r2SCAN+rVV10 predicts that Nb₂Ni₃P₄ (R3̄m) has a magnetic moment of 0.00 μB/atom.
DFT (r2SCAN) predicts that Sm₆Fe₂Ga (0 1 0) (Immm) has a work function of 2.74 eV.